## rhombohedral Bi2 K1 Nb1 O6 (R3, No. 146)
GGA-PBEsol results
volume: 15.6 Å³/atom

## orthorhombic Ge1 In2 S1 (Pmn21, No. 31)
r²SCAN results
volume: 28.0 Å³/atom